| formula | system | functional | remark | result |
|---|---|---|---|---|
| freestanding (011)-oriented ZrO₂ thin film 8 cation layers thick, cut from the ferroelectric orthorhombic Pca2_1 phase | polarization along c, H₂O adsorbed on both sides, 1 per side per 38 Å² surface cell | r2SCAN on r2SCAN+rVV10 geometries | the same calculation in r2SCAN+rVV10 missed its lab check; includes the effect of the field from its faces' net charge; it may have no barrier to the lower form; rough, as the bare film leaves this phase; only metastable | [E(slab + n H₂O) − E(bare slab) − n E(H₂O)]/n -0.903 eV |
| freestanding (001)-oriented Hf₀.₅Zr₀.₅O₂ thin film 4 cation layers thick, cut from the ferroelectric orthorhombic Pca2_1 phase | polarization along the c axis, alternating Hf/Zr layers, OH⁻ added to the positive side and H⁺ to the negative side, 1 of each per 26 Å² surface cell | r2SCAN on r2SCAN+rVV10 geometries | not checked against measurements; rough, as the bare film leaves this phase | H₂O adsorption energy per pair of charges placed on the faces, relative to the clean slab (negative if exothermic) -0.802 eV |
| a free-standing (110) film of 2 cation layers cut from tetragonal (P42/nmc) HfO2 | indexed on a 3.6 × 3.6 × 5.2 Å cell, with 2 × (O replaced by 2 F) on each face per 26 Å² cell | r2SCAN+rVV10 | not checked against measurements; the film left that phase as it relaxed, and what it became depends on the search; the bare film was held to its symmetry | reaction energy relative to the bare film per O replaced by 2 F, consuming HF and releasing H₂O (negative if favorable) -3.838 eV |
| a free-standing (0001) film of 3 cation layers cut from wurtzite (P63mc) ZnO | 2×2 cell, with 2 × (F⁻ added on the positive face and H⁺ added on the negative face) per 36 Å² cell | one-shot HSE06 on r2SCAN+rVV10 orbitals and geometries | not checked against measurements; rough, as the bare film leaves this phase | HF adsorption energy per pair of charges placed on the faces, relative to the clean slab (negative if exothermic) -1.456 eV |